Calculated properties

We ran r2SCAN+rVV10 on SnPb3Se2Te2 in R3m (remark: doubtful) and found that its hole effective mass m<sub>h</sub>* harmonically averaged over directions is 0.099 m₀.
We ran r2SCAN on Nb<sub>3</sub>Ir intermetallic in Pm-3n (under biaxial strain of +0.5% in the (001) plane) (remark: without LO-TO splitting) and found that its highest phonon wavenumber at q = 0 (without LO–TO splitting) is 301 cm⁻¹.
We ran PET-OMAD-S (machine-learned potential) on the cesium aluminum hydride CsAlH<sub>4</sub> in F-43m and found that its formation energy from the elements is -0.20 eV atom⁻¹. Experiment gives CsAlH4 (phase not stated) a formation enthalpy of -165 kJ/mol (298 K).
We ran r2SCAN on Ti<sub>2</sub>MoRu intermetallic in Fm-3m and found that its electron-phonon coupling parameter is 0.493 and its electron mean free path at 300 K is 6.314 nm.
When NiAs-type IrSn is calculated with HSE06, the mean density of states in a window of roughly ±0.2 eV centred on E<sub>F</sub> is 0.314 states/eV per atom and the mean Fermi velocity ⟨v<sub>F</sub>⟩ is 8.812 10⁵ m/s.
We ran r2SCAN on In<sub>3</sub>Al<sub>2</sub>P<sub>2</sub>Sb<sub>3</sub> in R3m ((0001) biaxial strain, ε<sub>∥</sub> = +3%, ε<sub>⊥</sub> = 0) and found that its mean distance to the closest neighbouring atom is 2.625 Å, its shortest In nearest-neighbour distance is 2.585 Å and its largest In–ligand distance in the first coordination shell is 2.874 Å.
When ICl3 in P-1 is calculated with r2SCAN+D4, the theoretical lowest direct band-gap energy E<sub>dir</sub> is 1.899 eV.
We ran r2SCAN on CsCl-type RuSi in Pm-3m (+2.25% shear strain between [110] and [001]) and found that its lowest ω<sub>opt</sub>(Γ) (< 0 if imaginary) is 209.2 cm⁻¹.